Simulation summary

CH3OH* dissociation to CH3O* + H* on F/Ru(0001) with 11.8 F atoms/nm², simulation cell of 1.02 nm² in the surface plane | RPBE//rev-vdW-DF2 (remark: the barrier may be too high, as the path starts above the reactants' lowest state) | forward activation barrier from the adsorbed reactant: 2.06 eV | activation energy of the reverse reaction from the separately adsorbed products: 0.89 eV | transition-state level on the energy profile, with the gas-phase reactant as zero: 1.52 eV | ΔEa,app (covered − clean), with gas-phase reference states: 0.80 eV
reaction (CH3)2NNH2* → CH3N(CH2)NH2* + H* on Ir(111) precovered with 1.9 hfac per nm², 1.61 nm² cell, hfac: hexafluoroacetylacetonate | optB88-vdW//rev-vdW-DF2 (remark: the same calculation in rev-vdW-DF2 missed its lab check on clean surfaces' barriers) | forward activation barrier from the adsorbed reactant: 0.93 eV
transfer of an H atom from adsorbed Mo((CH3)3CN)2(N(CH3)2)2 to the Mo(110) surface, giving Mo(CH3C(CH2)(CH3)N)((CH3)3CN)(N(CH3)2)2* + H*, with 14.3 Al atoms per nm² already adsorbed, simulation cell of 1.75 nm² in the surface plane | RPBE//rev-vdW-DF2 (remark: the reactant is unbound in this method, so this means little) | forward activation barrier from the adsorbed reactant: 1.34 eV
reaction Al(Me-amd)Cl* → Al(Me-amd)* + Cl* on Al-terminated NiAl(100), Me-amd: N,N'-dimethylacetamidinate | RPBE//rev-vdW-DF2 | forward activation barrier from the adsorbed reactant: 1.03 eV